Computed values

| Crystal | Space group | Theory | Mean atomic volume [Å³ per atom] |
|---|---|---|---|
| monoclinic Ga₃AlP₃As | Cm | GFN1-xTB (tight binding) | 22.4 |